Computed values

DFT-HSE06 run on In3S6Sb2Y (Cm, no. 8) finished: ⟨d_NN⟩ (S site, 6-fold coordination) = 3.073 angstrom
DFT-PBEsol run on Mg4CdZnS6 (magnesium cadmium zinc sulfide) (P2/m, no. 10) finished: ⟨d_NN⟩ (S site, 6-fold coordination) = 2.600 angstrom